Computed values

Br-covered Cu(100) at a coverage of 15.8 Br atoms/nm², starting from the clean surface, 1.01 nm² cell / r2SCAN+rVV10 (remark: a rebuilt layer, which a real surface needn't reach) / mean Bader charge (added Br bonded to 3 Cu): -0.48 e / mean Br-Cu bond length (added Br bonded to 3 Cu): 2.441 Å
amorphous Al2O3 with 7.2 OH per 100 Å² of surface, TiCl4 adsorbed, 1.11 nm² cell, gas at 10 Pa / transition-state theory on rev-vdW-DF2//r2SCAN+rVV10 (remark: not checked against measurements; one patch of a glass that a learned potential made; the slab has a lower form) / log10 of the equilibrium fractional coverage by the intact molecule, ignoring reactions (250 °C): -2.4
rocksalt-structured GaN with 8.33% of its cation sites taken by Ca and 8.33% by Zr, stress-free, one quasi-random Ga40Ca4Zr4N48 cell / r2SCAN+rVV10 / mean Bader charge of Ga: 1.67 e / mean Bader charge of Zr: 2.38 e / mean Bader charge of Ca: 1.46 e / mean Bader charge of N: -1.71 e
In0.5Ga0.5P(001) 2×2 surface under H coverage, reaction PH3(g) + H* → PH2* + H2(g) (exchange with a surface group; the molecule's H atom bonds to the surface group's H atom, and the rest of the molecule stays on the surface) at a surface P atom, one H on each dimer, 1.28 nm² cell / transition-state theory on ωB97M-V//r2SCAN+rVV10 (remark: not checked against measurements; one random arrangement of the alloy) / log10 of the rate of crossing the barrier in s⁻¹ (from the gas at 1 Torr, per free site, 400 °C): -12.4 / log10 of the rate of crossing the barrier in s⁻¹ (from the gas at 1 Torr, per free site, 550 °C): -9.6 / log10 of the rate of crossing the barrier in s⁻¹ (from the gas at 1 Torr, per free site, 700 °C): -7.7 / log10 of the rate constant of crossing the barrier in s⁻¹ (from the adsorbed state, 400 °C): -6.0 / log10 of the rate constant of crossing the barrier in s⁻¹ (from the adsorbed state, 550 °C): -2.9 / log10 of the rate constant of crossing the barrier in s⁻¹ (from the adsorbed state, 700 °C): -0.6